First-principles data

r2SCAN+rVV10 gives PtBr4 (space group P2/c) a hole band mass in a direction inclined at 15° to [001] of 1.0 m_e, a hole mass along the b-axis of 1.9 m_e and a valence-band hole effective mass at an angle of 15° to the reciprocal axis a* of 2.6 m_e.

r2SCAN predicts that Ca2Pt2As (space group Immm) has a Pt 5d orbital occupancy per atom of 9.3, an EF-referenced center of mass of the occupied Pt 5d partial DOS of -3.31 eV, an As 4s orbital occupancy per atom of 1.8, an EF-referenced center of mass of the occupied As 4s partial DOS of -11.32 eV, an As 4p orbital occupancy per atom of 4.2 and an EF-referenced center of mass of the occupied As 4p partial DOS of -3.59 eV.

HSE06 predicts that Mn4SnTe8 (space group R-3m) has a calculated band gap of 0.00 eV.

r2SCAN gives Zr2Sn3 (space group C2/m) an interband ε2 at 3 eV of 22 and an interband ε2 at 5 eV of 10.

r2SCAN predicts that La2Mg2Co (space group P4/mmm) has a cell volume per atom of 28.1 Å3/atom.

HSE06 gives MnHf5N6 (space group C2/m) a calculated band gap of 0.00 eV.

r2SCAN gives Zn2Ga8Al (space group C2/m) (remark: elastically unstable) a C11 of 101 GPa, a C12 of 42.5 GPa, a C13 of 53.6 GPa, a C22 of 73.4 GPa, a C23 of 43.1 GPa and a C33 of 86.4 GPa.

HSE06 gives CsCuMn2Cl8 (space group P-3) a calculated smallest valence-to-conduction band separation at the same k-point of 0.93 eV.

r2SCAN+rVV10 gives C20H22AuF6N2O6Sb (space group P-1) an energy separation between the two highest valence bands of 0.08 eV.

r2SCAN predicts that Y5Te (space group Cm) has an average Bader charge of Y of 0.35 e and an average Bader charge of Te of -1.75 e.

r2SCAN+rVV10 gives PaHSeCl (space group R3m) a maximum ρλ over the transport axes of 223 ×10⁻¹⁶ Ω m² and a current spin polarization of 100 %.

r2SCAN predicts that Sc6Co5Cu (space group Immm) has a C11 of 173 GPa, a C12 of 53.8 GPa, a C13 of 57.8 GPa, a C22 of 181 GPa, a C23 of 54.6 GPa and a C33 of 174 GPa.

r2SCAN predicts that SrSc2In3 (space group P4/mmm) has a bulk modulus B0 of 53 GPa.

r2SCAN+U shifted to the HSE06 gap gives Na2PbUF8 (space group Pmmm) a direct absorption onset at α = 1 μm⁻¹ of 4.81 eV, a calculated absorption onset relative to the band gap of 1.21 eV, a direct absorption onset at α = 10 μm⁻¹ of 7.22 eV, a direct absorption coefficient at 589 nm of 0.00 per μm and an ideal solar cell efficiency for a 0.5 μm thick absorber with direct absorption only of 0.0 %.

r2SCAN gives Zr5Zn4Ga (space group P4/mmm) an unscreened intraband plasma energy of 2.89 eV, a minimum principal-axis bare plasma energy ħω_p,min of 2.18 eV, a lowest plasmon energy of 15.27 eV, a fraction of incident sunlight absorbed by an opaque specimen of 45 %, a daylight transmittance of a 10 nm film of 17 % and a hyperbolic window width of 0.00 eV.

r2SCAN+rVV10 predicts that Y6GeSi2Te3 (space group C2/m) has a formation energy per atom of -1.35 eV atom⁻¹.

HSE06 predicts that Fr2RaZn3F12 (space group R-3m) has a calculated bandgap Eg for a single spin orientation of 7.82 eV.

r2SCAN predicts that Ag3Sc(AsO4)2 (space group C2/m) has a calculated smallest valence-to-conduction band separation at the same k-point of 1.62 eV.

r2SCAN predicts that Nb12Sn3Ge (space group Pmmm) has a plasma frequency of 2.89 eV, a Fermi velocity vF (rms) of 2.06 ×10⁵ m/s, a ρ0 × λ of 13.7 ×10⁻¹⁶ Ω m², a smallest intraband plasma frequency of 2.86 eV, a ħω_p (max) of 2.94 eV and an electrical resistivity times electron mean free path (ρ·λ) for transport along the best axis of 13.6 ×10⁻¹⁶ Ω m².

r2SCAN gives HfNbN (space group P4/nmm) (remark: metallic, and in good metals electrons carry most of the heat) a Pugh's ductility index (B/G) of 1.85, a longitudinal speed of sound of 5.80 km s⁻¹, a sound velocity vT (shear mode) of 3.25 km s⁻¹, a mean sound velocity vm of 3.62 km s⁻¹, a Debye temp. of 446 K and a minimum phonon thermal conductivity of 1.2 W/(m·K).

r2SCAN predicts that HfZr2Ir2In3 (space group Amm2) has a C11 of 168 GPa, a C12 of 107 GPa, a C13 of 106 GPa, a C22 of 225 GPa, a C23 of 107 GPa and a C33 of 224 GPa.

r2SCAN+U predicts that CuRhO3 (space group Cmmm) has a formation energy per atom of -0.89 eV atom⁻¹.

r2SCAN+rVV10 gives AgAtCl2 (space group C2/m) an electron band mass of 0.47 m_e.

r2SCAN predicts that Bi2SiO5 (space group Pnma) has a formation energy per atom of -1.88 eV atom⁻¹.